r²SCAN with HSE06 band edges predicts that iridium trifluoride (IrF3) (R-3c) has an E_C − E_F at the n-type dopability limit of 0.64 eV. r²SCAN with HSE06 band edges gives Ba3Nb2O2(PO4)4 (P-1) (remark: only lower bounds) an E_C − E_F at the n-type dopability limit of 0.15 eV. r²SCAN with HSE06 band edges gives Wadsley–Roth Nb9O21(PO4) (I-4) (remark: only lower bounds; By its imaginary polar vibration the perfect crystal would distort at 0 K, and these numbers are for the undistorted form) an E_C − E_F at the n-type dopability limit of -0.55 eV. r²SCAN+rVV10 with HSE06 band edges predicts that GeSiSe3 (C2/m) has an E_C − E_F at the n-type dopability limit of 0.61 eV. r²SCAN with HSE06 band edges predicts that InGa3O6 (Cm) (remark: The perfect crystal gains by a distortion that a defect or a carrier set off in another calculation, so it is probably unstable at 0 K, and these numbers are for the undistorted form) has an E_C − E_F at the n-type dopability limit of -0.66 eV. r²SCAN+rVV10 with HSE06 band edges gives BiInTeS2 (P2_1/m) an E_C − E_F at the n-type dopability limit of 0.16 eV. r²SCAN+rVV10 with HSE06 band edges predicts that Sr2CaP2 (Ibam) has an E_C − E_F at the n-type dopability limit of 0.06 eV. r²SCAN with HSE06 band edges gives barium tetratitanate (BaTi4O9) (Pmmn) an E_C − E_F at the n-type dopability limit of 0.42 eV. r²SCAN with HSE06 band edges gives Pr5Si2O8(SeO3)3F (P-1) (remark: only lower bounds) an E_C − E_F at the n-type dopability limit of 2.18 eV. r²SCAN+rVV10 with HSE06 band edges predicts that CdCON2H4Cl2 (P-1) (remark: only lower bounds) has an E_C − E_F at the n-type dopability limit of 1.35 eV. r²SCAN+rVV10 with HSE06 band edges predicts that Ge3Sb2O9 (P6_3/m) has an E_C − E_F at the n-type dopability limit of 1.26 eV. r²SCAN with HSE06 band edges predicts that yttrium scandate (YScO3) (Pnma) has an E_C − E_F at the n-type dopability limit of 0.69 eV. r²SCAN with HSE06 band edges gives Ag2Mo2O7 (P-1) an E_C − E_F at the n-type dopability limit of 1.14 eV. r²SCAN+rVV10 with HSE06 band edges gives Rb2Hg2SnTe4 (C2/m) an E_C − E_F at the n-type dopability limit of 0.36 eV. r²SCAN+rVV10 with HSE06 band edges gives α-TiNI (Pmmn) an E_C − E_F at the n-type dopability limit of -0.85 eV. r²SCAN with HSE06 band edges gives YPS4 (I41/acd) an E_C − E_F at the n-type dopability limit of 0.64 eV. r²SCAN with HSE06 band edges predicts that beta-magnesium pyrophosphate (C2/m) (remark: only lower bounds) has an E_C − E_F at the n-type dopability limit of 2.30 eV. r²SCAN with HSE06 band edges predicts that La4Bi2O9 (P1) has an E_C − E_F at the n-type dopability limit of 1.78 eV. r²SCAN with HSE06 band edges gives KBOF2 (P2_1/c) (remark: only lower bounds) an E_C − E_F at the n-type dopability limit of 2.07 eV. r²SCAN with HSE06 band edges predicts that TaVO5 (P2_1/c) (remark: only lower bounds) has an E_C − E_F at the n-type dopability limit of -0.25 eV. r²SCAN+rVV10 with HSE06 band edges gives C6H3Cl2OTl (P21/c) an E_C − E_F at the n-type dopability limit of 2.64 eV. r²SCAN+rVV10 with HSE06 band edges predicts that V2O3(SeO3)2 (P2_1/c) (remark: only lower bounds) has an E_C − E_F at the n-type dopability limit of -0.33 eV. r²SCAN with HSE06 band edges predicts that Na2BeB2O5 (C2/c) (remark: only lower bounds) has an E_C − E_F at the n-type dopability limit of 0.61 eV. r²SCAN+rVV10 with HSE06 band edges gives TeSe (P1) (remark: only lower bounds) an E_C − E_F at the n-type dopability limit of 0.13 eV.